DFT results

low-density a-InGaZnO4 (ρ = 5.53 g/cm³), O atom (bonded to 3 In at 2.11 to 2.13 Å), quenched, defect-free, sample ID 7 / LAK on r2SCAN geometries (remark: such values missed their lab check; a learned potential made the glass) / ¹⁷O quadrupole coupling constant (C_Q) 4.87 MHz